- NbTa₃C₄ (P4/mmm): DFT (PBE) lattice constant a 3.164 angstrom, lattice constant c 8.963 angstrom, calculated density 12.65 g/cm³, mean nearest-neighbor separation 2.232 angstrom
- HfSeTe (P6̄m2): rev-vdW-DF2 volume per atom 27.3 Å³/atom
- B1 CsH: DFT (PBEsol) (remark: without LO-TO splitting) top zone-centre optical mode 402 cm-1
- Nb₄Ta₃N₇ (C2/m), 3 GPa: DFT (PBEsol) distance from Ta to its farthest first-shell neighbor 2.174 angstrom, relative change in volume ΔV/V_0 -0.859 %
- Mn₄CaEuP₄ (P2/m): DFT (PBE) largest atomic spin magnetic moment 6.417 μ_B
- rock-salt YTe (Fm-3m): DFT (PBEsol) (remark: without LO-TO splitting) top zone-centre optical mode 177 cm-1
- CoFe₄ (Fmmm), -1% [010] uniaxial strain: DFT (PBE) lattice constant a 2.852 angstrom, unit-cell parameter b 3.979 angstrom, lattice constant c 20.14 angstrom, calculated density 8.202 g/cm³, mean nearest-neighbor separation 2.448 angstrom, min. Co–1NN distance 2.448 angstrom
- InGaSeTe (P-6m2), +0.5% biaxial strain in the (0001) plane: PBE+D3(BJ) volume per atom 29.8 Å³/atom